DFT results

According to ωB97M-V//ωB97X-D3(BJ), the gas-phase dissociative electron attachment e⁻ + Mg(SMe)2 → Mg(SMe) + SMe⁻ (remark: not checked against measurements) has a thermochemical onset at 0 K of 1.44 eV.
At the ωB97M-V//ωB97X-D3(BJ) level, the gas-phase dissociative ionization e⁻ + Cu(nacnac)(CO) → Cu(nacnac) + CO⁺ + 2 e⁻ (nacnac: N,N'-dimethyl-2,4-pentanediiminato) (remark: not checked against measurements) shows a thermochemical onset at 0 K of 15.42 eV.
At the ωB97M-V//ωB97X-D3(BJ) level, the gas-phase dissociative ionization e⁻ + i-C4H10 → tBu⁺ + H + 2 e⁻ (parent molecule: isobutane) shows a thermochemical onset at 0 K of 10.66 eV.
According to ωB97M-V//ωB97X-D3(BJ), the gas-phase dissociative electron attachment e⁻ + InCl(NH2) → InCl + NH2⁻ (remark: not checked against measurements) has a thermochemical onset at 0 K of 0.26 eV.
According to ωB97M-V//ωB97X-D3(BJ), the AsH₃⁺ + SnH₂ + 2e⁻ fragmentation channel of gas-phase SnH₂(AsH₃) under electron impact (remark: not checked against measurements) has a thermochemical onset at 0 K of 10.17 eV.
According to ωB97M-V//ωB97X-D3(BJ), the gas-phase ion-pair formation e⁻ + SiI(NMe2)3 → SiI(NMe2)2⁺ + NMe2⁻ + e⁻ (remark: not checked against measurements) has a thermochemical onset at 0 K of 9.38 eV.
According to CCSD(T)//ωB97X-D3(BJ), dissociative electron attachment to gas-phase SiF₂(NCO) yielding SiF(NCO)⁻ + F (remark: not checked against measurements) has a thermochemical onset at 0 K of 3.86 eV.
At the PBE0-D3(BJ)//ωB97X-D3(BJ) level, the gas-phase ion-pair formation e⁻ + RhH(chd) → RhH⁻ + chd⁺ + e⁻ (chd: 1,3-cyclohexadiene) (remark: not checked against measurements; the double hybrid and the other functionals disagree) shows a thermochemical onset at 0 K of 9.07 eV.
According to r²SCAN-D4//ωB97X-D3(BJ), the gas-phase ion-pair formation e⁻ + SnMe3(NMe2) → SnMe2(NMe2)⁺ + CH3⁻ + e⁻ (remark: not checked against measurements) has a thermochemical onset at 0 K of 8.68 eV.
According to r²SCAN-D4//ωB97X-D3(BJ), gas-phase negative ion formation via e⁻ + TeO₂(OH) → TeO(OH) + O⁻ (remark: not checked against measurements) has a thermochemical onset at 0 K of 1.20 eV.
According to PBE0-D3(BJ)//ωB97X-D3(BJ), the gas-phase dissociative electron attachment e⁻ + tBuBr → CH3CBr(CH2)CH3 + H⁻ (parent molecule: tert-butyl bromide) (remark: not checked against measurements) has a thermochemical onset at 0 K of 3.48 eV.
According to B2GP-PLYP-D3(BJ)//ωB97X-D3(BJ), the gas-phase dissociative electron attachment e⁻ + MoCl3Br → MoCl2Br⁻ + Cl (remark: not checked against measurements) has a thermochemical onset at 0 K of 1.06 eV.
According to B2GP-PLYP-D3(BJ)//ωB97X-D3(BJ), the gas-phase dissociative electron attachment e⁻ + TeCl(NMe2) → Te(NMe2) + Cl⁻ (remark: not checked against measurements) has a thermochemical onset at 0 K of -0.83 eV.
According to B2GP-PLYP-D3(BJ)//ωB97X-D3(BJ), the gas-phase dissociative electron attachment e⁻ + c-C4H2F6 → C4H2F5 (SMILES F[C]1CC(F)(F)C1(F)F) + F⁻ (parent molecule: 1,1,2,2,3,3-hexafluorocyclobutane) (remark: not checked against measurements) has a thermochemical onset at 0 K of 1.61 eV.
At the B2GP-PLYP-D3(BJ)//ωB97X-D3(BJ) level, the capture of a free electron by vapor-phase TaCl₄(OCH₂CF₃) with dissociation to TaCl₄⁻ + OCH₂CF₃ (remark: not checked against measurements; a ground state's spin is unsure) shows a thermochemical onset at 0 K of 2.48 eV.
According to r²SCAN-D4//ωB97X-D3(BJ), the Br⁻ + GeF⁺ ion-pair channel of gas-phase GeFBr under electron impact (remark: not checked against measurements) has a thermochemical onset at 0 K of 8.02 eV.
At the ωB97M-V//ωB97X-D3(BJ) level, the gas-phase reaction e + FeH(CO) → Fe(CO) + H⁺ + 2e (remark: not checked against measurements; a ground state's spin is unsure) shows a thermochemical onset at 0 K of 16.73 eV.
At the PBE0-D3(BJ)//ωB97X-D3(BJ) level, the gas-phase dissociative electron attachment e⁻ + Si(vinyl)2 → Si(vinyl)⁻ + C2H3 (remark: not checked against measurements) shows a thermochemical onset at 0 K of 2.32 eV.
According to CCSD(T)//ωB97X-D3(BJ), the gas-phase reaction e + SnCl₂(OH₂) → SnCl(OH₂) + Cl⁺ + 2e (remark: not checked against measurements) has a thermochemical onset at 0 K of 17.05 eV.
According to r²SCAN-D4//ωB97X-D3(BJ), dissociative electron ionisation of an isolated RuHCl₂ molecule into RuCl₂⁺, atomic hydrogen and 2 outgoing electrons (remark: not checked against measurements) has a thermochemical onset at 0 K of 11.88 eV.
At the ωB97M-V//ωB97X-D3(BJ) level, the H⁻ + InHF⁺ ion-pair channel of gas-phase InH₂F under electron impact (remark: not checked against measurements) shows a thermochemical onset at 0 K of 9.86 eV.
At the ωB97M-V//ωB97X-D3(BJ) level, the electron-induced dipolar dissociation of gaseous SiF₃(NH₂) into SiF₃⁺ and NH₂⁻ (remark: not checked against measurements) shows a thermochemical onset at 0 K of 13.48 eV.
According to r²SCAN-D4//ωB97X-D3(BJ), dissociative electron ionisation of an isolated NbOCl₃ molecule into NbOCl₂⁺, atomic chlorine and 2 outgoing electrons (remark: not checked against measurements) has a thermochemical onset at 0 K of 13.14 eV.
According to r²SCAN-D4//ωB97X-D3(BJ), the gas-phase dissociative ionization e⁻ + InMe2(acac) → InMe(acac) + CH3⁺ + 2 e⁻ (acac: acetylacetonato) (remark: not checked against measurements) has a thermochemical onset at 0 K of 12.68 eV.